{"formula": "tetragonal Al6CrTi", "sg": "P4/mmm", "case": "neutral titanium vacancy, 32 atoms/cell", "xc": "DFT-r2SCAN", "mean outward shift of the defect site's first shell of neighbours [Å]": -0.015, "largest shift of a host atom [Å]": 0.114}
{"formula": "triclinic InNaSb", "sg": "P1", "case": "neutral indium vacancy (9-fold site), 36 atoms/cell", "xc": "DFT-r2SCAN", "mean outward shift of the defect site's first shell of neighbours [Å]": -0.379, "largest shift of a host atom [Å]": 1.978}
{"formula": "Cd5S4Se", "sg": "R-3m", "case": "neutral Cd vacancy (site 1 of 3), 30-atom cell", "xc": "DFT-r2SCAN", "mean outward shift of the defect site's first shell of neighbours [Å]": 0.132, "largest shift of a host atom [Å]": 0.138}
{"formula": "monoclinic RhSn4", "sg": "C2/m", "case": "neutral tin vacancy, 30 atoms/cell", "xc": "DFT-r2SCAN", "mean outward shift of the defect site's first shell of neighbours [Å]": 0.200, "largest shift of a host atom [Å]": 0.502}
{"formula": "YZr3Al8", "sg": "R3m", "case": "neutral Zr vacancy (next to 12 Al, 3 Y and 1 Zr), 36-atom cell", "xc": "DFT-r2SCAN", "mean outward shift of the defect site's first shell of neighbours [Å]": 0.020, "largest shift of a host atom [Å]": 0.231}
{"formula": "orthorhombic Ag2CoSc3", "sg": "Cmmm", "case": "neutral silver vacancy (next to 6 Ag and 8 Sc), 36 atoms/cell", "xc": "DFT-r2SCAN", "mean outward shift of the defect site's first shell of neighbours [Å]": 0.007, "largest shift of a host atom [Å]": 0.071}
{"formula": "Sc4Pt3Ga", "sg": "R-3m", "case": "neutral Pt vacancy (8-fold site), 32-atom cell", "xc": "DFT-r2SCAN", "mean outward shift of the defect site's first shell of neighbours [Å]": -0.025, "largest shift of a host atom [Å]": 0.104}
{"formula": "alpha-B2CU", "case": "neutral antisite boron on the carbon sublattice, 32 atoms/cell", "xc": "DFT-PBEsol", "mean outward shift of the defect site's first shell of neighbours [Å]": 0.067, "largest shift of a host atom [Å]": 0.068}
{"formula": "hexagonal Fe6Ge2P", "sg": "P-62m", "case": "neutral iron vacancy (13-fold site), 27 atoms/cell", "xc": "DFT-PBEsol", "mean outward shift of the defect site's first shell of neighbours [Å]": -0.016, "largest shift of a host atom [Å]": 0.127}
{"formula": "monoclinic ordered Mg0.5Cd0.5Te", "sg": "C2/m", "case": "neutral antisite cadmium on the tellurium sublattice (next to 2 Cd and 4 Mg), 48 atoms/cell", "xc": "DFT-r2SCAN", "mean outward shift of the defect site's first shell of neighbours [Å]": 0.262, "largest shift of a host atom [Å]": 0.307}
{"formula": "InGa6P7", "sg": "Imm2", "case": "neutral P vacancy (site 4 of 4), 28-atom cell", "xc": "DFT-r2SCAN", "mean outward shift of the defect site's first shell of neighbours [Å]": -0.188, "largest shift of a host atom [Å]": 0.474}
{"formula": "Ba2OsHO6", "sg": "Cm", "case": "neutral O vacancy (site 1 of 5), 30-atom cell", "xc": "DFT-r2SCAN", "remark": "not the ground state", "mean outward shift of the defect site's first shell of neighbours [Å]": -1.126, "largest shift of a host atom [Å]": 1.167}
{"formula": "KYIn2I6", "sg": "R3", "case": "neutral Y-on-In antisite (site 1 of 2), 30-atom cell", "xc": "DFT-HSE06", "mean outward shift of the defect site's first shell of neighbours [Å]": -0.414, "largest shift of a host atom [Å]": 0.757}
{"formula": "hexagonal BiC2ZnZr4", "sg": "P-6m2", "case": "neutral antisite zirconium on the bismuth sublattice, 32 atoms/cell", "xc": "DFT-r2SCAN", "mean outward shift of the defect site's first shell of neighbours [Å]": 0.004, "largest shift of a host atom [Å]": 0.109}
{"formula": "HfPd5Cu2", "sg": "C2/m", "case": "neutral Pd vacancy (next to 4 Cu, 2 Hf and 6 Pd), 32-atom cell", "xc": "DFT-r2SCAN", "mean outward shift of the defect site's first shell of neighbours [Å]": -0.053, "largest shift of a host atom [Å]": 0.125}
{"formula": "tetragonal Bi5PtSr8", "sg": "I-4", "case": "neutral strontium vacancy (3-fold site), 28 atoms/cell", "xc": "DFT-r2SCAN", "mean outward shift of the defect site's first shell of neighbours [Å]": -0.640, "largest shift of a host atom [Å]": 2.018}